hexagonal CuCoS2 (#194) | HSE06 | calculated min. direct gap: 2.203 eV
triclinic Y3LuS4Te2 (#1), Cm order | HSE06 | calculated band-gap energy: 2.60 eV
Co4NiCu (P-6) | PBEsol | density of states N(E) averaged over approximately E_F ± 0.2 eV: 0.989 states/eV per atom | electron spin polarization in an energy window around E_F: -68.62 % | maximum local spin moment: 1.654 μB | MAE per atom (> 0 for easy axis): 0.050 meV/atom | K_u: 0.768 MJ/m³ | orbital magnetic moment of the most magnetic element: 0.067 μB
LiAlSiGeO6 (P2), +0.5% biaxial strain in the (010) plane | rigid-ion Morse (force field) | mean atomic volume: 14.0 Å³ per atom
monoclinic Sr2Mg2ZnGa3Si4 (#8) | PBEsol | min. optical phonon freq. at Γ (imag. as negative): 81.01 cm⁻¹
orthorhombic ScTaN2O (#69) | HSE06 | calculated band-gap energy: 1.85 eV
trigonal Ru2AgCu5 (#156), -3% uniaxial strain along [0001] | PET-OMat-S (machine-learned potential) | mean atomic volume: 13.0 Å³ per atom
Cd4MgS4Te (Imm2) | WC | mean atomic volume: 26.2 Å³ per atom
monoclinic KH2PO3S (#8), +1% biaxial strain in the (001) plane | PBEsol | calculated band-gap energy: 4.57 eV
TiCo6Ge6 (P6/mmm) | optB86b-vdW | density of states N(E) averaged over approximately E_F ± 0.4 eV: 0.771 states/eV per atom
monoclinic HfTaSnSe6 (#8), at 1.5 GPa | r²SCAN-L | density of states N(E) averaged over approximately E_F ± 0.2 eV: 0.241 states/eV per atom
rhombohedral CoAgBi6 (#148) | PBEsol | density of states N(E) averaged over approximately E_F ± 0.2 eV: 0.694 states/eV per atom | C11: 73.56 GPa | C12: 70.17 GPa | C13: 51.24 GPa | C33: 58.13 GPa | C44: 21.42 GPa
tetragonal ordered Ta3W0.5Mo0.5 (#139), -0.5% biaxial strain in the (110) plane | r2SCAN | lattice constant a: 4.605 Å | unit-cell parameter c: 13.09 Å | D_calc: 16.34 g cm⁻³ | mean nearest-neighbour (NN) spacing: 2.805 Å | shortest Mo–neighbor distance in the first coordination shell: 2.789 Å | largest Mo–ligand distance in the first coordination shell: 2.789 Å
cubic LiYRhSb (#216) | HISS | calculated band-gap energy: 1.05 eV
orthorhombic V3Ni2GeSi4 (#38) | r2SCAN | formation energy from the elements: -0.30 eV/atom
tetragonal ordered Ba1.5Ca0.5Ti2O5 (#139) | rMS-RPBEl (remark: doubtful: it includes the strain energy of another functional's geometry) | formation energy from the elements: -2.71 eV/atom